SevenNet-0 (machine-learned potential) gives trigonal Al3 As1 P2 (P3m1) (uniaxial [0001] strain of -0.75%) a volume of 22 Å³/atom. GGA-PBEsol gives orthorhombic ordered Sn0.5Si0.5O2 (Pnc2) a density of 5.951 g/cm³, a mean distance to the nearest neighbour of 1.793 Å, a lattice constant a of 4.872 Å, a lattice constant b of 4.470 Å, a lattice constant c of 5.402 Å and a mean distance from the Si site to its 6 nearest neighbours of 1.844 Å. r²SCAN gives Pt2HgTe3 (P-3m1) (-1% biaxial strain in the (0001) plane) a strain normal to the (0001) plane of 1.101 %. PET-MAD-S 1.6 (machine-learned potential) gives rhombohedral As2 K4 Zn1 (R-3m) an elastic constant C44 of 5.65 GPa, a Poisson's ratio (Hill average) of 0.277, a longitudinal speed of sound in a polycrystal of 3.494 km/s, a transverse speed of sound in a polycrystal of 1.941 km/s and an elastic Debye temperature of 194.6 K.